{"compound": "Cl3V", "space_group": "R-3", "method": "rVV10", "magnetization M [μB per atom]": 0.50}
{"compound": "matlockite-type BaClF", "space_group": "P4/nmm", "method": "PBE0", "formation energy [eV per atom]": -3.48}